compound; space group; case; theory; share of the mode's kinetic energy (on an N 1.55 Å from the defect's B); share of the mode's kinetic energy (on the defect's B); share of the mode's kinetic energy (on an N 1.52 Å from the defect's B); share of the mode's kinetic energy (on an N 1.51 Å from the defect's B)
wurtzite GaN; P63mc; B on Ga's site next to In on Ga's site, charge +1, C1 symmetry, local vibrational mode: the 9th highest of 9, in a phonon gap; r²SCAN; 0.25; 0.20; 0.18; 0.17